Computed values

r2SCAN gives Ge on the Al site complexed with C on the N site in wurtzite aluminum nitride (defect charge of -2) (remark: such values missed their lab check) an initial-state N 1s binding-energy shift from the perfect crystal (mean over 2 atoms 2.5 Å from the defect's centre) of -1.19 eV, an initial-state N 1s binding-energy shift from the perfect crystal (one atom 3.0 Å from the defect's centre, the lower in value of 2 sorts there) of -2.20 eV, an initial-state N 1s binding-energy shift from the perfect crystal (one atom 3.0 Å from the defect's centre, the higher in value of 2 sorts there) of -0.93 eV, an initial-state N 1s binding-energy shift from the perfect crystal (mean over 2 atoms 3.3 Å from the defect's centre) of -0.88 eV, an initial-state N 1s binding-energy shift from the perfect crystal (one atom 4.9 Å from the defect's centre) of -1.32 eV and an initial-state N 1s binding-energy shift from the perfect crystal (mean over 2 atoms 5.3 Å from the defect's centre) of -1.21 eV.
DD-r2SCAN gives Al on As's site in zinc-blende AlAs (space group F-43m) (net spin 3 μB at charge +1 and 2 μB at charge 0) (remark: such values missed their lab check) a vertical emission energy if radiative (electron capture at charge +1) of 1.19 eV, a vertical photoionization energy (electron release from charge 0) of 1.80 eV, a vertical emission energy if radiative (hole capture at charge 0) of 0.55 eV and a vertical photoionization energy (hole release from charge +1) of 1.15 eV.
LAK on r2SCAN geometries gives a Zn atom (bonded to 4 O; 3.19 Å from the defect) at an O vacancy (charge +2; the missing O was bonded to 3 In and 1 Zn; nearest metals In at 2.2 Å, Zn at 2.2 Å, In at 2.5 Å, In at 2.5 Å and Zn at 3.2 Å) in a-InZnO (In:Zn = 1:2) (remark: such values missed their lab check; a learned potential made the glass; includes a lasting rearrangement of the glass) a quadrupole coupling C_Q of ⁶⁷Zn of -19.4 MHz.
HSE06 on r2SCAN geometries gives an In atom (bonded to 5 O; 2.62 Å from the defect) at interstitial H (charge +1; as a hydroxyl; nearest metals Zn at 2.4 Å, Zn at 2.4 Å, Zn at 2.6 Å, Zn at 2.6 Å and In at 2.6 Å) in a-InZnO (In:Zn = 1:3) (remark: such values missed their lab check, which had only other elements; a learned potential made the glass) a quadrupole coupling C_Q of ¹¹⁵In of 215 MHz.
LDA + Landauer transport predicts that Mn solute at the fcc Ir Σ3 (112)[11̄0] STGB (solute in place of Ir, solute density per area 1.38 nm⁻²) (remark: the same calculation in r2SCAN missed its lab check on pure metals' clean boundaries; what a magnetic solute adds depends strongly on the functional; may not be converged) has a specific resistance added to the clean boundary's of 0.042 fΩ m², a specific resistance of 0.599 fΩ m², a mean electron reflection probability of 54.7 % and a Landauer conductance per area of 0.9140 ×10¹⁵ S/m².
rev-vdW-DF2//r2SCAN+rVV10 gives the reaction Ga(C2H5)2* → GaC2H5* + H* + C2H4(g) (β-hydride elimination; the group's β H atom goes to a surface As atom that is two bonds from its site) at a threefold atom at the trench's edge and the dimer atom that it bears (Ga-H and As-Ga(C2H5)2) on otherwise clean (001) surface of GaAs in the β2(2×4) structure (2.55 nm² supercell) (remark: not checked against measurements) a desorption energy of the gaseous product of 0.38 eV.
harmonic transition-state theory on r2SCAN+rVV10//rev-vdW-DF2 gives the fragmentation of surface-bound Si₃H₈ into SiH₃SiH₂ and SiH₃ adsorbates on Si-terminated NbSi₂(101̄2) after preadsorption of 6.5 × 10¹⁴ Br atoms/cm² (supercell area of 1.53 nm²) (remark: the same calculation in rev-vdW-DF2 missed its lab check on clean surfaces' barriers; the surface itself rearranges; an adsorbed state may be short-lived; the layer rearranges into a higher form than its reference, and a lower one may exist; only an estimate, as no saddle converged) a log10 of the forward rate constant in s⁻¹ (200 °C) of -15.4, a log10 of the forward rate constant in s⁻¹ (300 °C) of -11.2 and a log10 of the forward rate constant in s⁻¹ (400 °C) of -8.2.
r2SCAN+rVV10//rev-vdW-DF2 gives the surface reaction SiH₂I₂* → SiHI₂* + H* on silicon-terminated Mo₃Si(110) precovered with 3.7 N(CH₃)₂/nm² (supercell area of 1.35 nm²) (remark: the same calculation in rev-vdW-DF2 missed its lab check on clean surfaces' barriers; the layer rearranges into a higher form than its reference, and a lower one may exist; the search may have missed a lower arrangement of the layer) an activation barrier from the adsorbed reactant of 0.26 eV, a reverse activation barrier from the separately adsorbed products of 0.25 eV and an energy of the transition state less that on the clean surface, both relative to the gas of 0.55 eV.
LAK on r2SCAN geometries predicts that 3C-SiC:Se (F-43m, [Se] = 1.5×10²¹ cm⁻³, 3.12% of C sites) (without spin-orbit coupling, periodic arrangement of neutral dopant atoms, undoped bulk r2SCAN cell dimensions) (remark: not checked against measurements; the mass is rough, as the band is strongly mixed) has a band velocity relative to the undoped band's (corrected for the array's band folding, at the Fermi surface) of 1.02.
HSE06 gives P on the Si site complexed with P on the Si site in zircon-type ZrSiO₄ (charge +1, spin 1/2, about Cs symmetry, nucleus: O with 1 Si at 1.61 Å and 2 Zr at 2.18 to 2.21 Å, 2.18 Å from the atom with the most spin) (remark: this charge is never the stable one) an isotropic ¹⁷O hyperfine coupling a of 6.44 MHz, an axial ¹⁷O hyperfine coupling b (A∥ = a + 2b) of -2.04 MHz, a net spin on the atom (in its Voronoi cell) of 0.041 electrons, a net s spin on the atom (in its PAW sphere) of -0.001 electrons and a net p spin on the atom (in its PAW sphere) of 0.002 electrons.
rev-vdW-DF2 gives the transition state for diffusion of N into the Si-terminated C49-TiSi2(021) surface (axes a < c < b, 1.2 N atoms/nm², between its most stable site up to 2.37 Å deep and that 2.37 to 4.73 Å deep) (remark: the real surface would probably be partly covered by its own adatoms) a vibrational frequency of N in the fixed host (lower of two modes across the path) of 502 cm⁻¹ and a vibrational frequency of N in the fixed host (higher of two modes across the path) of 748 cm⁻¹.
rev-vdW-DF2 gives outward diffusion of O at the Ru(0001) surface (the most weakly bound atom of an adsorbed layer of 10.5 O atoms/nm² (6 per cell), with the others left on the surface, from its most stable site 2.15 to 4.3 Å deep to that up to 2.15 Å deep) (remark: not checked against measurements) an overall barrier (without zero-point energy) of 1.28 eV, a zero-point correction to the barrier of -0.04 eV and a rate prefactor (300 °C) of 9.5e+12 s⁻¹.
r2SCAN+rVV10//rev-vdW-DF2 gives MoOCl₃ on Mo(110) with 7.1 preadsorbed CH₃ per nm² (supercell area of 1.12 nm²) (remark: the same calculation in rev-vdW-DF2 missed its lab check on clean surfaces; the layer rearranges into a higher form than its reference, and a lower one may exist; an adsorbed state may be short-lived; it may split as it lands) a change in adsorption energy from the clean surface (positive if weaker) of 2.66 eV.
r2SCAN on r2SCAN+rVV10 geometries predicts that a Pbcn Hf₀.₅Zr₀.₅O₂ (100) slab in vacuum (6 cation layers) (indices in the a, b, c = 4.9, 5.7, 5.2 Å setting, Hf/Zr alternating plane by plane, after adsorption of 1 HF per side per 30 Å² cell) (remark: not checked against measurements) has a surface energy (mean of both faces, relative to the crystal and free HF at 0 K) of 0.62 J/m², an energy relative to the bulk monoclinic (P21/c) phase and free HF at 0 K of 299.7 meV per cation and an energy of the crystal that it was cut from relative to the bulk monoclinic (P21/c) phase of 107.4 meV per cation.
rev-vdW-DF2 predicts that the band of the bend of OH bonded to B (mixed with the Si-O stretch of O bonded to B and Si; B-O stretch of O bonded to B and Si; the higher in wavenumber of 2 such; one mode per cell) at the reacting site before the step B-O-H* + HfCl4 → B-O-HfCl3* + HCl (earlier: BCl3 binds at O-H and loses Cl as HCl, then H2O replaces the grafted group's Cl with OH, releasing HCl (twice)) on (101)-oriented alpha-cristobalite SiO₂ with 4.9 Q3 Si-OH surface sites per nm² (1.6 nm² surface cell) (remark: not checked against measurements) has an infrared intensity (per cell, field normal to the surface) of 76 km/mol.
harmonic transition-state theory on optB88-vdW//rev-vdW-DF2 gives the reaction (Cp)* → cyclo[CCHCHCHCH]* + H* on Ni-terminated δ-Ni2Si(100) (axes b < a < c) precovered with 15.3 Si per nm² (supercell area of 1.05 nm²) (remark: the same calculation in rev-vdW-DF2 missed its lab check on clean surfaces' barriers; the barrier may be too high, as the path starts above the reactants' lowest state) a log10 of the backward rate constant in s⁻¹ (300 °C, per site at unit coverages) of 0.5.
harmonic transition-state theory on rev-vdW-DF2 predicts that Ta(CH₃O)₄(NH)* + CH₃O* formation from Ta(CH₃O)₅(NH)* on the (101̄1) plane of ε-TaN with a terminating N layer (remark: this method missed its lab check on barriers) has a log10 of the forward rate constant in s⁻¹ (200 °C) of 11.6, a log10 of the forward rate constant in s⁻¹ (300 °C) of 11.8, a log10 of the forward rate constant in s⁻¹ (400 °C) of 11.9 and a log10 of the backward rate constant in s⁻¹ (300 °C, per site at unit coverages) of -0.6.
HSE06 predicts that Ta on the Hf site complexed with N on the O site in monoclinic hafnium oxide (charge +1, spin 1/2, on the O site with 3 Hf at a mean 2.08 Å, about C1 symmetry, nucleus: Ta with 6 O at 1.94 to 2.17 Å and 1 N at 2.02 Å, part of the defect, 2.02 Å from the atom with the most spin) (remark: transition-metal guests' couplings missed their lab check; this charge is never the stable one; the isotropic part lacks core polarization; in a test radical the isotropic part was over 25% off the all-electron value) has an axial ¹⁸¹Ta hyperfine coupling b (A∥ = a + 2b) of -3.36 MHz.
rev-vdW-DF2 gives the elementary step *N₂H₄ → *NH₂NH + *H on Rh(211) in the presence of 1.7 adsorbed MeCp per nm² (supercell area of 1.78 nm²) (remark: this method missed its lab check on clean surfaces' barriers; the layer has a lower arrangement that the search missed; the clean surface's cell may differ in width) an energy of the transition state less that on the clean surface, both relative to the gas of 0.20 eV.
r2SCAN+rVV10//rev-vdW-DF2 predicts that the reaction AlH3(N(CH3)3)* → AlH3* + N(CH3)3* on Al-terminated θ-CuAl2(001) precovered with 3.3 (Cp) per nm² (supercell area of 1.83 nm²) (remark: the same calculation in rev-vdW-DF2 missed its lab check on clean surfaces' barriers; the surface itself rearranges; an adsorbed state may be short-lived; the barrier may be far too high, as the path may not begin at the reactant's lowest pose; the saddle has no imaginary mode on a rigid slab; the layer rearranges into a higher form than its reference, and a lower one may exist; the search may have missed a lower arrangement of the layer) has an activation barrier from the adsorbed reactant of 0.76 eV.
DD-r2SCAN gives Mg on the Zr site complexed with Ge on the Zr site in monoclinic zirconia (lowest-energy configuration for each charge state) (remark: the pair may not be bound; not checked against measurements) a relaxation volume (charge -4, Fermi level at the valence band top) of 16.6 Å³, a relaxation volume (charge -4, Fermi level at the conduction band bottom) of 15.3 Å³, a slope of the formation energy with tensile biaxial strain in the (001) plane (charge -4, Fermi level at the valence band top) of -249 meV/% and a slope of the formation energy with tensile strain under uniaxial stress along [100] (charge -4, Fermi level at the valence band top) of -259 meV/%.
r2SCAN on r2SCAN+rVV10 geometries gives a C atom (bonded to H and 2 C, and to Ru and Al of the surface) of intact adsorbed CoCp2 on clean (110)-oriented RuAl surface (surface coverage 1.00 nm⁻²) (remark: partly dissociated, with a bond stretched by over 18%; may be in another magnetic state; at best metastable, as a reacted form is lower) a Bader charge of C (ground state) of -0.35 e, a Bader charge of C (with the core hole, counting its charge) of -1.26 e and an adsorbate's gain of Bader electrons with the core hole (which overstates the charge transfer) of 0.85.
HSE06 predicts that a Ga-on-P antisite defect in zincblende gallium phosphide (net spin moment: 3 μB for charge +1, 2 μB for charge 0) (remark: the spin is unsure; such barriers missed their lab check, and real ones can be far lower) has a Marcus capture barrier (electron capture at charge +1) of 1.87 eV, a classical capture barrier from the configuration-coordinate curves (hole capture at charge 0) of 0.03 eV and a Marcus capture barrier (hole capture at charge 0) of 0.02 eV.
rev-vdW-DF2//r2SCAN+rVV10 predicts that the reaction Mo(CO)6 → Mo(CO)5* + CO* (dissociative adsorption) on adsorbate-free Co(0001) (0.84 nm² supercell) (remark: not checked against measurements; the product has a lower form) has a reaction energy (from the separated reactants to the product) of -2.65 eV.